First-principles data

- Si2N2O [Cmc21], O on N's site next to a vacancy of N, charge +1, spin 1/2, about C1 symmetry: DD-PBE0 on HSE06 geometries (remark: this charge is never the stable one) N↑ − N↓ summed over all N atoms 0.16 electrons, N↑ − N↓ summed over all O atoms 0.14 electrons, N↑ − N↓ summed over all Si atoms 0.71 electrons
- β-Si3N4 [P6_3/m], O-P pair (O_i–P_Si), charge 0, spin 1/2, about Cs symmetry: DD-PBE0 on HSE06 geometries N↑ − N↓ summed over all N atoms 0.98 electrons, N↑ − N↓ summed over all O atoms 0.00 electrons, N↑ − N↓ summed over all P atoms 0.00 electrons, N↑ − N↓ summed over all Si atoms 0.02 electrons